When rhombohedral BiSr2I (space group R-3m) is calculated with rev-vdW-DF2, the electron effective mass m* is 0.16 m_0.
We ran r²SCAN on rhombohedral CrCuTe2 (space group R-3m) (at 4 gigapascals) and found that its volume per atom is 25.5 Å³/atom.